Simulation summary

formula & space group & case & functional & ballistic conductance fraction at undercoordinated sites [%] \\
\hline
CoSi$_{2}$ & Fm-3m & unsupported Ø 0.87 nm nanowire with [110] axial orientation, made, 18-atom Co$_{6}$Si$_{12}$ repeat unit, axial transport at 300 K, atomic-sphere projection & r2SCAN & 76.0 \\